the reaction AlH3(N(CH3)3)* → AlH2(N(CH3)3)* + H* on Al-terminated Al3Ti(110) precovered with 17.9 Ti per nm², 1.4 nm² cell by RPBE//rev-vdW-DF2 (remark: the surface itself rearranges; the program warned about an electronic state; the top lies below the separated reactants or products) => transition-state energy referenced to the vapour-phase reactant -3.27 eV, transition-state energy relative to that on the clean surface, both referenced to the gas phase -2.80 eV
the reaction HCOOH* + F* → HCOO* + HF* on Mo(321) precovered with 10.8 F per nm², 1.11 nm² cell by harmonic transition-state theory on RPBE//rev-vdW-DF2 => log10 of the site-normalized forward rate constant in s⁻¹ at unit coverages, 200 °C 0.5, log10 of the site-normalized forward rate constant in s⁻¹ at unit coverages, 300 °C 2.4, log10 of the site-normalized forward rate constant in s⁻¹ at unit coverages, 400 °C 3.9, log10 of the reverse reaction rate per site in s⁻¹ at unit coverages and 300 °C 2.0